According to AM05, Hf2CoNiSi2Ge2 (space group P1) (P1 order with 50% unlike pairs) (remark: doubtful: it includes the strain energy of another functional's geometry) has an E$_{rel}$ (reference: Pm ordering, 75% unlike pairs) of -4.381 meV/atom.